First-principles data

At the r2SCAN on r2SCAN+rVV10 geometries level, a surface O atom (bonded to H and Si, and to B of the adsorbate; level with the adsorbate-free surface's top heavy atom) beside intact adsorbed BF3 on Si0.5Ge0.5(100) with Si–OH and Ge–H on every dimer, alternating sides along the dimer row (coverage 0.82 per nm²) (remark: one random arrangement of the alloy) shows a Bader charge on O in the ground state of -1.49 e and a Bader charge on O in the core-hole state, including the charge of the hole of -0.95 e.
According to rev-vdW-DF2//r2SCAN+rVV10, the reaction O-H* + HfCl4 → O-HfCl3* + HCl (first ligand exchange) on chlorinated α-Al2O3(0001) with 5.1 terminal Cl and 5.1 bridging OH per nm² (1.37 nm² cell) (remark: not checked against measurements; includes a rearrangement after desorption) has an energy change on desorption of the product molecule (adsorbed → gas) of -0.27 eV.
According to LC-ωPBE-D3(BJ)/SMD//B3LYP-D4, the SnF3-OSi(OH)3 + HF2⁻ reaction in water (Sn–O bond breaking, Sn silicate cluster model) (3 further explicit waters, etchant at 1 mol/L, a path on which the metal first binds the new group) (remark: this method missed its lab check; includes the metal's uptake of water; the metal may hold too few waters; forms with a further bridge, which can be much lower, were left out) has a complexation free energy at 25 °C (reactant complex minus separated reactants) of -132.8 kJ/mol, a free energy of the Sn–F bond-forming transition state TS1 relative to the isolated reactants at 25 °C of -74.4 kJ/mol, a ΔG for forming the first intermediate, with the bond unbroken and a new non-water ligand on the metal, from the separate reactants at 25 °C of -143.9 kJ/mol, a G_rel of the second TS (H transfer and Sn–F bond formation, 25 °C, zero at the isolated reactants) of -91.5 kJ/mol, a G(INT2) − G(separated reactants) at 25 °C (bond intact, new non-aqua ligand on the metal) of -151.4 kJ/mol and a Gibbs free energy of TS3 (2 H transfers) relative to the separated reactants at 25 °C of -152.3 kJ/mol.
At the r2SCAN+rVV10 level, the reaction Si-C + CH3OH → Si-OCH3 + H-C of one molecule with one Si-C bond in amorphous hydrogenated silicon carbide (a-SiC:H) containing 42 at.% hydrogen (Si40C44H60 model) (at one 1.86 Å bond picked as typical, with the attacked Si bonded to 1 H and 3 C, and the leaving C to 4 Si at angles of 95°, 104° and 109° to the bond, with the molecule beside it, before it reacts) (remark: the glass is a bond-switching model) shows a net Bader charge of the silicon atom under attack of 2.76 e, a net Bader charge on the departing C of -2.68 e, a partial charge (Bader) on the molecule's O of -1.18 e and an atoms-in-molecules (AIM) net charge of the transferred hydrogen of 0.60 e.
According to binary-encounter-Bethe (BEB) theory on G0W0 levels//ωB97X-D3(BJ), gaseous B(CF3)2 (name: bis(trifluoromethyl)boron) (remark: not checked against measurements) has a total electron-impact ionization cross section at 100 eV of 11.4 Å², a total electron-impact ionization cross section at 200 eV of 10.5 Å², a total electron-impact ionization cross section at 500 eV of 6.98 Å² and a total electron-impact ionization cross section at 1000 eV of 4.46 Å².
At the r2SCAN+rVV10 level, nonpolar orthorhombic HfO2 (space group Pbcn) with La substituting 6.25% of the cations, 1.56% of the O sites vacant for charge compensation and a further 3.12% of the O sites vacant without compensation (stress-free, one quasi-random Hf30La2O61 cell) (remark: an electronic state is unsure) shows an effective coordination number (ECN) of La of 5.6, an average length of bonds to La of 2.410 Å, an effective coordination number (ECN) of Hf of 5.6, an average length of bonds to Hf of 2.077 Å, an effective coordination number (ECN) of O of 2.8 and an average length of bonds to O of 2.082 Å.
At the r2SCAN + T-matrix and Boltzmann transport level, interstitial Ta in zinc-blende GaAs (space group F-43m) (charge +2, 3 unpaired electrons, no free-carrier scattering, 1e20 defects/cm³) (remark: this method missed its lab check on dopants that give free carriers; the defect's scattering is probably a little low; leaves out scattering by the defect's spin or reorientation) shows a mean phonon-defect scattering rate at 0.5 THz (force-constant perturbation only) of 0.017 ns⁻¹, a mean phonon-defect scattering rate at 1 THz (force-constant perturbation only) of 0.33 ns⁻¹, a mean phonon-defect scattering rate at 1.5 THz (force-constant perturbation only) of 3.5 ns⁻¹, a mean phonon-defect scattering rate at 2 THz (force-constant perturbation only) of 64 ns⁻¹, a mean phonon-defect scattering rate at 3 THz (force-constant perturbation only) of 97 ns⁻¹ and a mean phonon-defect scattering rate at 4 THz (force-constant perturbation only) of 140 ns⁻¹.
At the DFT (r2SCAN) level, a Co(In) center in bixbyite indium sesquioxide (space group Ia-3) (on the In site with 6 O neighbours at a mean 2.18 Å, net spin 4 μB at charge 0 and 3 μB at charge -1) (remark: the spin is unsure; a lower electronic state was found; one charge would lose its carrier to a band; such energies were too low in their lab check) shows an E_opt (vertical), electron photoionization to the conduction band from charge -1 of 0.63 eV.
At the r2SCAN on HSE06 geometries level, an Os(Ti) center in tetragonal strontium titanium oxide (space group I4/mcm) (charge +1, spin 3/2, about C1 symmetry, nucleus: O with 1 Os at 1.95 Å, 1 Ti at 2.00 Å and 2 Sr at 2.69 to 2.78 Å, 1.95 Å from the atom with the most spin) (remark: some of the distortion may be the host's own; in a test radical the isotropic part was over 25% off the all-electron value) shows a ¹⁷O A_iso of -4.93 MHz and a ¹⁷O dipolar hyperfine coupling T (A∥ = a_iso + 2T) of 3.26 MHz.
According to DFT (r2SCAN), an O atom (bonded to 3 Ga; 3.30 Å from the defect) at an O vacancy holding one H (charge -1; as H on metal; the missing O was bonded to 1 In and 2 Zn; nearest metals Zn at 1.7 Å, Zn at 1.9 Å, In at 2.3 Å, Ga at 3.3 Å and Ga at 3.7 Å) in amorphous mixed oxide of indium, gallium and zinc in the atomic proportions 1:2:1 (remark: such values missed their lab check; a learned potential made the glass; metals trap two of the electrons, and in HSE06 such forms are almost never as stable as charge +1) has a C_Q(¹⁷O) of 4.50 MHz and an EFG asymmetry parameter η of 0.12.
According to DFT (PBEsol), Cr at the Ir/TiN coincidence phase boundary with (111) planes facing each other and Ti-terminated TiN (one solute atom per 1.02 nm², matched at 16:13 surface cells, rotated by 13.9°, TiN strained by 0.8% and 0.8%) (remark: the same calculation in r2SCAN missed its lab check; an idealized interface, with no sites tried inside the TiN; the conductor would break within itself first) has a free-surface minus interface segregation energy per solute atom (Rice-Wang, negative = embrittling), with the solute on the TiN fracture surface of 2.12 eV.
According to r2SCAN+rVV10, the reaction 1/2 O2(g) → O(surface) on cubic TaN(100) + 15.6 O/nm² (adsorbed on the bare surface) (0.77 nm² cell) (remark: not checked against measurements; a rebuilt layer, which a real surface needn't reach; r2SCAN+rVV10's magnetism here may be an artefact; the slab may be too thin; the starting surface has a lower form) has an average reaction energy from zero to this coverage of -4.37 eV and an incremental reaction energy, averaged from 10.4 per nm² up to this coverage of -4.00 eV.
According to binary-encounter-Bethe (BEB) theory on G0W0 levels//ωB97X-D3(BJ), gaseous Ir(hfac) (name: (hexafluoroacetylacetonato)iridium) (remark: not checked against measurements) has a total electron-impact ionization cross section at 8 eV of 0.0285 Å², a total electron-impact ionization cross section at 10 eV of 0.998 Å², a total electron-impact ionization cross section at 12 eV of 2.25 Å², a total electron-impact ionization cross section at 15 eV of 4.12 Å², a total electron-impact ionization cross section at 20 eV of 8.09 Å² and a total electron-impact ionization cross section at 30 eV of 15.4 Å².
According to r2SCAN+rVV10, (Li, P) co-doped layered hexagonal GaN with 12.5% Li and 12.5% P on the cation sites, layers held flat (stress-free, one quasi-random Ga36Li6P6N48 cell) (remark: not checked against measurements) has a lattice constant a of 3.272 Å and a unit-cell edge c of 4.610 Å.
At the r2SCAN+rVV10 level, Ce-doped antipolar orthorhombic Pbca Hf0.5Zr0.5O2 with 6.25% of the cation sites occupied by Ce (clamped to the polar phase's (001) plane at +3% biaxial strain, in its own lowest orientation, one quasi-random Hf15Zr15Ce2O64 cell) shows a Q_Bader(Ce), mean of 2.41 e, a Q_Bader(Hf), mean of 2.73 e, a Q_Bader(Zr), mean of 2.69 e and a Q_Bader(O), mean of -1.35 e.
According to transition-state theory with Eckart tunneling on PBE0-D3(BJ)//ωB97X-D3(BJ), the gas-phase metathesis reaction Nb(N(CH3)2)5 + Si2H6 ⟶ NbH(N(CH3)2)4 + CH3N(CH3)SiH2SiH3 (remark: not checked against measurements) has a log₁₀[k∞(100 °C)/(cm³ molec⁻¹ s⁻¹)] of -22.7, a log₁₀[k∞(200 °C)/(cm³ molec⁻¹ s⁻¹)] of -21.4, a log₁₀[k∞(300 °C)/(cm³ molec⁻¹ s⁻¹)] of -20.5 and a log₁₀[k∞(400 °C)/(cm³ molec⁻¹ s⁻¹)] of -19.8.